First-principles data

Fe5Pt4Ni in #123 by PET-OMat-S (machine-learned potential) => single-crystal elastic constant C44 149.3 GPa, Poisson's ratio (Hill) 0.260, longitudinal sound speed in the polycrystalline material 5.056 km s⁻¹, aggregate shear-wave velocity VS 2.877 km s⁻¹, elastic-constant Debye temperature TD 406.2 K
germanium disulfide-II by PET-MAD-S 1.6 (machine-learned potential) => single-crystal elastic constant C44 27.02 GPa, Poisson's ratio (Hill) 0.228, longitudinal sound speed in the polycrystalline material 3.901 km s⁻¹, aggregate shear-wave velocity VS 2.317 km s⁻¹, elastic-constant Debye temperature TD 263.7 K [experimental value: GeS2 (amorphous): Debye temperature = 170 K (low-temperature limit)]
MgAl2SnO6 in #164 by rigid-ion Morse (force field) (remark: doubtful: it relaxed to a cell whose proportions differ from the given one's by over 8%) => single-crystal elastic constant C44 88.70 GPa, Poisson's ratio (Hill) 0.281, longitudinal sound speed in the polycrystalline material 7.375 km s⁻¹, aggregate shear-wave velocity VS 4.069 km s⁻¹, elastic-constant Debye temperature TD 615.8 K
Li8In in I4/mmm by PET-OMat-S (machine-learned potential) (remark: doubtful: it relaxed to a cell whose proportions differ from the given one's by over 8%) => single-crystal elastic constant C44 11.56 GPa, Poisson's ratio (Hill) 0.332, longitudinal sound speed in the polycrystalline material 4.003 km s⁻¹, aggregate shear-wave velocity VS 2.007 km s⁻¹, elastic-constant Debye temperature TD 250.5 K
ordered Mg3In0.5Al0.5 in #123 by PET-OMAD-S (machine-learned potential) => single-crystal elastic constant C44 23.29 GPa, Poisson's ratio (Hill) 0.279, longitudinal sound speed in the polycrystalline material 4.938 km s⁻¹, aggregate shear-wave velocity VS 2.736 km s⁻¹, elastic-constant Debye temperature TD 327.6 K
La2NOCl in #156 by SevenNet-l3i5 (machine-learned potential) => single-crystal elastic constant C44 14.61 GPa, Poisson's ratio (Hill) 0.341, longitudinal sound speed in the polycrystalline material 3.909 km s⁻¹, aggregate shear-wave velocity VS 1.922 km s⁻¹, elastic-constant Debye temperature TD 230.6 K
BaNi2Ga in #194 by PET-OMat-S (machine-learned potential) => single-crystal elastic constant C44 10.73 GPa, Poisson's ratio (Hill) 0.328, longitudinal sound speed in the polycrystalline material 3.776 km s⁻¹, aggregate shear-wave velocity VS 1.911 km s⁻¹, elastic-constant Debye temperature TD 230.0 K
KYCoCl6 in #149 by GGA-PBEsol => single-crystal elastic constant C44 7.16 GPa, largest single-site spin moment (m_max) 2.466 μB, Poisson's ratio (Hill) 0.322, longitudinal sound speed in the polycrystalline material 3.251 km s⁻¹, aggregate shear-wave velocity VS 1.667 km s⁻¹, elastic-constant Debye temperature TD 183.0 K
Hf8Ru3Pd in #123 by r²SCAN => single-crystal elastic constant C44 76.83 GPa, Poisson's ratio (Hill) 0.292, longitudinal sound speed in the polycrystalline material 4.286 km s⁻¹, aggregate shear-wave velocity VS 2.324 km s⁻¹, elastic-constant Debye temperature TD 291.1 K
Cs2LiMnH6 in #164 by LDA => single-crystal elastic constant C44 7.52 GPa, largest single-site spin moment (m_max) 1.655 μB, Poisson's ratio (Hill) 0.267, longitudinal sound speed in the polycrystalline material 3.137 km s⁻¹, aggregate shear-wave velocity VS 1.768 km s⁻¹, elastic-constant Debye temperature TD 238.4 K
In5GaSb5As in #156 by PET-OMAD-S (machine-learned potential) => single-crystal elastic constant C44 19.45 GPa, Poisson's ratio (Hill) 0.289, theoretical Vickers hardness (Hv, empirical model) 3.322 GPa, longitudinal sound speed in the polycrystalline material 3.620 km s⁻¹, aggregate shear-wave velocity VS 1.973 km s⁻¹, elastic-constant Debye temperature TD 205.3 K
ScBiTe in #129 by LDA => single-crystal elastic constant C44 21.84 GPa, Poisson's ratio (Hill) 0.306, longitudinal sound speed in the polycrystalline material 3.722 km s⁻¹, aggregate shear-wave velocity VS 1.967 km s⁻¹, elastic-constant Debye temperature TD 220.7 K
Zn7HgSe7Te in #156 by PET-OMat-S (machine-learned potential) => single-crystal elastic constant C44 20.25 GPa, Poisson's ratio (Hill) 0.302, longitudinal sound speed in the polycrystalline material 3.850 km s⁻¹, aggregate shear-wave velocity VS 2.049 km s⁻¹, elastic-constant Debye temperature TD 232.5 K
Sn2Cd3Se3Te2 in #166 by PET-MAD-S 1.6 (machine-learned potential) => single-crystal elastic constant C44 24.17 GPa, Poisson's ratio (Hill) 0.315, longitudinal sound speed in the polycrystalline material 3.530 km s⁻¹, aggregate shear-wave velocity VS 1.835 km s⁻¹, elastic-constant Debye temperature TD 204.3 K
CaGaSbS in #160 by PET-OMat-S (machine-learned potential) => single-crystal elastic constant C44 5.49 GPa, Poisson's ratio (Hill) 0.375, longitudinal sound speed in the polycrystalline material 3.877 km s⁻¹, aggregate shear-wave velocity VS 1.733 km s⁻¹, elastic-constant Debye temperature TD 184.8 K
PdAgZnAl in F-43m, on the lattice of PdAgZnIn by r²SCAN => single-crystal elastic constant C44 43.40 GPa, Poisson's ratio (Hill) 0.360